Compound	System	Theory	Remark	Result
gaseous SO2Cl	name: chlorodioxosulfur	PBE0-D3(BJ)//ωB97X-D3(BJ)	not checked against measurements	vertical ionization energy 11.17 eV; adiabatic ionization energy 10.01 eV; vertical electron affinity 3.03 eV; anion vertical detachment energy 4.55 eV
loss of one I atom from adsorbed SiFI to the surface, forming SiF* and I*, on Si-terminated MoSi2(112) in the tetragonal phase	-	r²SCAN+rVV10//rev-vdW-DF2	the same calculation in rev-vdW-DF2 missed its lab check	activation barrier from the adsorbed reactant 0.10 eV
adsorbed Al(CH3)Cl2 on Al/Ni-terminated NiAl(110)	-	rev-vdW-DF2	-	shortest bond from adsorbate Al to surface Ni 2.37 Å; shortest bond from adsorbate Al to surface Al 3.13 Å; shortest bond from adsorbate Cl to surface Al 2.45 Å; Al-C bond length within the adsorbate 1.95 Å; C-H bond length within the adsorbate 1.10 Å; Al-Cl bond length within the adsorbate 2.31 Å
reaction Ru(dmbd)* → Ru(CH3C(CH2)C(CH2)CH2)* + H* on Ru/Si-terminated CsCl-type RuSi(110)	dmbd: 2,3-dimethylbutadiene	rev-vdW-DF2	the barrier may be too low, as DFT didn't follow the whole path	C-H distance in the transition state (breaking bond) 1.48 Å; magnitude of the transition state's imaginary frequency (rigid slab) 879 cm-1; net Bader charge on the adsorbate in the transition state 0.00 e; zero-point correction to the forward barrier -0.14 eV